First-principles data

DFT-r2SCAN run on Ga2Ca2S5 (Pbca, No. 61) finished: shear modulus = 20 GPa, Young's modulus = 53 GPa
DFT-r2SCAN run on GaSiO3 (C2/c, No. 15) finished: shear modulus = 28 GPa, Young's modulus = 73 GPa
DFT-r2SCAN run on MnCaGe (P4/nmm, No. 129) finished: shear modulus = 44 GPa, Young's modulus = 105 GPa
DFT (LDA) run on α-WB (I41/amd, No. 141) finished: shear modulus = 223 GPa, Young's modulus = 558 GPa [expt.: WB (β, orthorhombic Bf CrB-type, Cmcm): Young's modulus = 608 GPa]
DFT-r2SCAN run on Al3FeMg3Ge2 (P-62m, No. 189) finished: shear modulus = 44 GPa, Young's modulus = 111 GPa
DFT-r2SCAN run on MnCu2Te3 (P21/m, No. 11) finished: shear modulus = 11 GPa, Young's modulus = 28 GPa
DFT-r2SCAN run on Co4Mn3Ge (Im-3m, No. 229) finished: shear modulus = 117 GPa, Young's modulus = 297 GPa
DFT (LDA) run on AuGeTe (Pmn21) finished: shear modulus = 13 GPa, Young's modulus = 35 GPa
DFT-r2SCAN run on ReKO4 (I41/a, No. 88) finished: shear modulus = 14 GPa, Young's modulus = 35 GPa
DFT-r2SCAN run on Ti2Ni-type CoHf2 finished: shear modulus = 56 GPa, Young's modulus = 148 GPa
DFT-r2SCAN run on ZrBe2 (P6/mmm) finished: shear modulus = 100 GPa, Young's modulus = 237 GPa
DFT-r2SCAN run on InCuTi (Cmcm, No. 63) finished: shear modulus = 54 GPa, Young's modulus = 140 GPa